Calculated properties

Calculations on a free-standing (001) slab of polar orthorhombic (Pca21) ZrO2 with 8 cation layers (polar axis along c, clean surfaces, labeled by the as-cut polarization) with LDA on r2SCAN+rVV10 geometries (remark: not checked against measurements; the film left that phase as it relaxed, and what it became depends on the search) yield a slab energy in excess of the bulk crystal divided by the total area of both surfaces of 1.843 J/m², an excess energy over the monoclinic bulk crystal (space group P21/c) of 424.0 meV per cation and a vacuum level step across the film (positive-polarization side minus negative-polarization side) of -0.04 eV.

Calculations on a free-standing (010) slab of polar orthorhombic (Pca21) HfO2 with 2 cation layers (polarization axis c, lattice free to relax in plane, areas based on the as-cleaved geometry, adsorbate-free) with one-shot HSE06 on r2SCAN+rVV10 orbitals and geometries (remark: not checked against measurements; the film left that phase as it relaxed, and what it became depends on the search) yield a slab energy in excess of the bulk crystal divided by the total area of both surfaces of 1.673 J/m² and an excess energy over the monoclinic bulk crystal (space group P21/c) of 1446.3 meV per cation.

Calculations on a free-standing (111) slab of polar orthorhombic (Pca21) Hf0.5Zr0.5O2 with 5 cation layers (P ∥ c, alternating Hf/Zr planes, 1 NH3(ads)/45 Å² on each face) with LDA on r2SCAN+rVV10 geometries (remark: not checked against measurements; includes the effect of the field from its faces' net charge) yield a surface excess energy per unit area relative to the parent crystal and gaseous NH3 at 0 K, averaged over both sides of 0.975 J/m², an excess energy over the bulk monoclinic (P21/c) polymorph and free NH3 molecules at 0 K of 319.6 meV per cation and a ΔE per adsorbed NH3 with respect to the clean film (negative when adsorption is favored) of -1.742 eV.